Calculated properties

With DFT (r2SCAN), we obtain for TiCuSn (P63mc) a theoretical density of 7.59 g cm⁻³, a decomposition energy ΔEd (compound minus competing phases) of 9 meV/atom, a cohesive energy (E_coh) of 4.18 eV per atom and an electronic DOS g(EF) of 0.45 per eV per atom.
Calculations on Cs2TiVCl6 (P-3m1) with r2SCAN+U yield a theoretical density of 3.32 g cm⁻³ and a decomposition energy ΔEd (compound minus competing phases) of 21 meV/atom.
Calculations on α-cadmium chromate with DFT (PBE) yield a theoretical density of 4.19 g cm⁻³, a decomposition energy ΔEd (compound minus competing phases) of -162 meV/atom and a cohesive energy (E_coh) of 4.50 eV per atom. Experiment gives it a density of 4.5 g/cm³ (orthorhombic, 298 K).
Calculations on Tl2MnPdF6 (P4/mmm) with r2SCAN+U yield a theoretical density of 7.29 g cm⁻³ and a decomposition energy ΔEd (compound minus competing phases) of 19 meV/atom.
Calculations on Cu2SnBr6 (Cm) with r2SCAN+rVV10 yield a theoretical density of 4.92 g cm⁻³ and a cohesive energy (E_coh) of 2.82 eV per atom.
Calculations on Tm2CuSb4 (P-4m2) with DFT (r2SCAN) yield a theoretical density of 8.59 g cm⁻³, a decomposition energy ΔEd (compound minus competing phases) of 27 meV/atom and an electronic DOS g(EF) of 0.34 per eV per atom.
Calculations on barium orthotitanate (Ba2TiO4) (P21/m) with DFT (PBE) yield a theoretical density of 4.73 g cm⁻³, a decomposition energy ΔEd (compound minus competing phases) of 62 meV/atom and a cohesive energy (E_coh) of 6.05 eV per atom. When Ba2TiO4 (P21/c) is measured, the density is 5.3 g/cm³ (pycnometric).
Calculations on Tl2CrCl4 (I4/mmm) with DFT (r2SCAN) yield a theoretical density of 5.14 g cm⁻³ and a cohesive energy (E_coh) of 3.13 eV per atom.
Calculations on GdPd3 (Pm-3m) with DFT (PBE) yield a theoretical density of 11.08 g cm⁻³, a decomposition energy ΔEd (compound minus competing phases) of -150 meV/atom, a cohesive energy (E_coh) of 4.55 eV per atom and an electronic DOS g(EF) of 0.34 per eV per atom.
Calculations on Fe5TiNbO12 (R3) with r2SCAN+rVV10 yield a theoretical density of 5.02 g cm⁻³ and a cohesive energy (E_coh) of 5.88 eV per atom.
With r2SCAN+U, we obtain for nickel(II) carbonate (NiCO3) (P6322) a theoretical density of 4.26 g cm⁻³. Experimentally, NiCO3 (R-3c) has a density of 4.39 g/cm³ (anhydrous).
With r2SCAN+rVV10, we obtain for NdInSb2 (Cmcm) (no spin) a theoretical density of 6.89 g cm⁻³ and an electronic DOS g(EF) of 0.227 per eV per atom.
With DFT (r2SCAN), we obtain for Ca2MnO3 (Fddd) a theoretical density of 3.98 g cm⁻³, a decomposition energy ΔEd (compound minus competing phases) of 39 meV/atom and a cohesive energy (E_coh) of 5.39 eV per atom.
Calculations on SrMgGe (P4/nmm) with DFT (PBE) yield a theoretical density of 3.84 g cm⁻³, a decomposition energy ΔEd (compound minus competing phases) of -97 meV/atom, a cohesive energy (E_coh) of 2.83 eV per atom and an electronic DOS g(EF) of 0.06 per eV per atom.
Calculations on ZnNiF5 (C2/c) with r2SCAN+U yield a theoretical density of 4.58 g cm⁻³.
Calculations on NpIrSi (Pnma) with DFT (PBE) yield a theoretical density of 14.39 g cm⁻³, a decomposition energy ΔEd (compound minus competing phases) of 20 meV/atom, a cohesive energy (E_coh) of 6.30 eV per atom and an electronic DOS g(EF) of 1.17 per eV per atom.